At the transition-state theory on rev-vdW-DF2//r2SCAN+rVV10 level, bis(ethylcyclopentadienyl)ruthenium adsorbed on a full inhibitor layer of 1-hexene (bound by BuCHCH2 → C6H11* + ½ H2; 4.4 per nm²) on bare Ru(0001) surface (1.57 nm² slab cell, gas phase at 10 Pa) (remark: not checked against measurements; with estimated vibrations) shows a base-10 logarithm of the equilibrium fractional coverage of the intact adsorbate at 250 °C, without reactions of -9.5.
According to r2SCAN+rVV10, the reaction O-[C10H23Si]* + HfCp(NMe2)3 → O-Hf(C5H5)(NMe2)2* + [C10H23Si]NMe2 (HfCp(NMe2)3 = (cyclopentadienyl)tris(dimethylamido)hafnium) at a full inhibitor layer of (dimethylamino)dimethyl(octyl)silane (bound by SiMe2(nOct)(NMe2) + H* → SiC10H23* + C2H7N; 2.8 per nm²), less one molecule per cell, on non-crystalline SiO₂ with 4.1 surface OH groups per square nanometer (slab cell with a surface area of 1.45 nm²) (remark: not checked against measurements; one patch of a glass that a learned potential made; the reference layer relaxed to a lower form; the slab has a lower form) has a transition-state energy relative to the separated reactants of 2.00 eV, an activation barrier from the adsorbed state of 2.84 eV, a reaction energy to the adsorbed products, relative to the separated reactants of 0.82 eV and an E(separated products) − E(separated reactants) of 0.03 eV.